{"formula": "α-cristobalite SiO2(101) with 4.9 Si-CH3 per nm²", "case": "etch step (*O)3Si(CH3) + HCl(g) → (*O)3SiCl + CH4(g) (HCl replacing CH3), 1.63 nm² cell", "xc": "HSE06-D3(BJ)//r2SCAN+rVV10 with a CCSD(T) cluster correction", "remark": "not checked against measurements", "ΔE_ads prior to reaction (< 0 when bound) [eV]": -0.29, "ΔE (separated reactants → separated products) [eV]": -1.08, "ΔE (separated reactants → adsorbed products) [eV]": -1.17, "energy required to desorb the volatile reaction product [eV]": 0.09}
{"formula": "otherwise Cl-saturated Si(001)(2×1)", "case": "reaction PH3(g) → PH2* + H* (dissociative adsorption) at the two atoms of one dimer (bare Si and bare Si), 2.36 nm² slab cell", "xc": "r2SCAN+rVV10", "remark": "not checked against measurements", "adsorption energy of the reactant before it reacts (negative values mean binding) [eV]": -1.47, "energy of reaction, from isolated reactants to product [eV]": -2.55}